With AM05, we obtain for rhombohedral MgInGaSiO6 [R3, rhombohedral] a me* of 0.31 m_e. Calculations on tetragonal LaOBr [P4/nmm, tetragonal] with vdW-DF-cx yield a me* of 0.97 m_e. With r2SCAN+D4, we obtain for monoclinic Cu2InAlO4 [P2/m, monoclinic] ((100) biaxial strain, ε = -0.5%) a me* of 0.57 m_e. With r²SCAN, we obtain for monoclinic C12H28NiP2Se4 [P2_1/c, monoclinic] (under 6 GPa pressure) (remark: doubtful) a me* of 2.12 m_e. Calculations on wolframite InNbO4 ((001) biaxial strain, ε = +1%) with AM05 yield a me* of 1.04 m_e. With rMS-RPBEl, we obtain for a 2D sheet of ordered PbSe0.5Te0.5 (remark: doubtful) a me* of 0.16 m_e. Calculations on CsKReBr6 [F-43m] with PBEsol (remark: not the ground state) yield a me* of 1.18 m_e. Calculations on triclinic Al2TaNbO8 [P-1, triclinic] with PBEsol yield a me* of 1.60 m_e. Calculations on triclinic PdTe2Br6 [P-1, triclinic] with HSE06+D3(BJ) yield a me* of 0.75 m_e. Calculations on monoclinic C2H6Hg [P2_1/c, monoclinic] with optB86b-vdW yield a me* of 0.87 m_e. With r²SCAN, we obtain for tetragonal Al4NPAs2 [P-4m2, tetragonal] (remark: doubtful) a me* of 0.27 m_e. Calculations on monoclinic Mg2Cd8S6TeSe3 [Pm, monoclinic] with r²SCAN yield a me* of 0.16 m_e. With HSE06, we obtain for NaCdF3 [Pm-3m] a me* of 0.50 m_e. With TM, we obtain for tetragonal ZrTiGe2O8 [I-4, tetragonal] ((001) biaxial strain, ε = +2.4%) (remark: doubtful) a me* of 7.62 m_e. Calculations on monoclinic GaAlBSb3 [Cc, monoclinic] (71% unlike-species pairs, P1 ordering) with PBEsol yield a me* of 0.28 m_e. Calculations on C3H3IN2O3 [P21/m] with rVV10 (remark: doubtful) yield a me* of 6.20 m_e.